CsTlTe (P3m1), (11-20) surface plane, t<sub>film</sub> = 7.5 Å by HSE06 -> CBM depth below vacuum 1.94 eV
1T-titanium(IV) selenide, substitutional Te impurity at the Ti site, 1 in every 9 substituted by HSE06+D3(BJ) -> substitution energy E<sub>sub</sub> 4.40 eV
β-Mn-type Mo<sub>3</sub>Al<sub>2</sub>C by LDA (remark: doubtful: it includes the strain energy of another functional's geometry) -> ΔH<sub>f</sub> -0.21 eV/atom
MgFe2 (Fd-3m), Pb substituting for Mg, 1 in 8 by MS-PBEl -> mean density of states in a window of roughly ±0.4 eV centred on E<sub>F</sub> 0.851 states/eV per atom, spin polarization near the Fermi level -21.65 %, total spin moment m<sub>s</sub> of the cell 33.45 μB, maximum local spin moment 2.181 μB
MnAu<sub>3</sub>, (100) film, t ≈ 8 Å, outermost Au atoms replaced with Ag by r²SCAN (remark: doubtful) -> spin polarization near the Fermi level -16.60 %
Sc<sub>6</sub>ZrSe<sub>8</sub> (I4/mmm), substitutional Te impurity at the Se site (6-fold site), 1 in every 16 substituted by HSE06 -> substitution energy E<sub>sub</sub> 1.34 eV
MoVS3Se, sheet by r²SCAN -> unit-cell parameter a 3.221 Å, b 5.599 Å, vertical distance between the top and bottom atoms 3.170 Å
ScInGa<sub>2</sub>O<sub>6</sub> (Imm2) by PBEsol -> ΔH<sub>f</sub> -2.27 eV/atom
Nb<sub>3</sub>Te<sub>2</sub>Se<sub>4</sub> (P1) by LDA -> mean density of states in a window of roughly ±0.4 eV centred on E<sub>F</sub> 0.753 states/eV per atom, formation energy referenced to the R3m phases of NbSe<sub>2</sub> and NbTe<sub>2</sub> 5.884 meV per atom
Hf<sub>3</sub>C<sub>2</sub>O (C2/m), (100) surface plane, t<sub>film</sub> = 14.6 Å by v2-sregTM -> theoretical electronic band gap 0.00 eV
orthorhombic calcium tin oxide, (100) surface plane, t<sub>film</sub> = 8.5 Å by rigid-ion Morse (force field) -> surface energy per unit area 1.85 J m-2
MgCd<sub>5</sub>ZnTe<sub>7</sub> (R3m), substitutional S impurity at the Te site (site 5 of 7), 1 in every 21 substituted by PBE0 -> theoretical largest E<sub>g</sub> near the Fermi energy 2.244 eV, theoretical HOMO-LUMO gap 2.244 eV